Formula	Symmetry	Case	Method	Result	measured
CaMg(TeO3)2	Pnma	-	r²SCAN	computed least direct gap 2.61 eV	-
TaW2B	Cmcm	-	r²SCAN	volume 13.8 Å³/atom	-
V<sub>3</sub>O<sub>4</sub>	I4<sub>1</sub>32, #214	-	r²SCAN	largest atomic moment 1.64 μB; magnetisation 0.00 T; lead of parallel spins over the best other order -101 meV per magnetic atom	-
MgGa4	P-3m1	-	r2SCAN+rVV10	formation energy 0.07 eV/atom	-
Pb<sub>3</sub>AuSbS<sub>5</sub>	Cm, #8	-	rev-vdW-DF2	computed band gap 0.54 eV	-
Rb4ZnP2	R-3m	temperature: 300	r²SCAN	lattice thermal conductivity along c at 300 K by the Boltzmann equation in r2SCAN 0.80 W/(m K)	-
ZrGe<sub>3</sub>As<sub>4</sub>	R-3m, #166	-	r²SCAN	volume 20.4 Å³/atom	-
CaWO4	Cmcm	-	r2SCAN0, of the electrons alone, at long wavelengths	birefringence 0.052; refractive index 1.725	CaWO4 (scheelite, I41/a): size of the birefringence = 0.016 (single crystal, at 589 nm), refractive index = 1.918 (at 589 nm)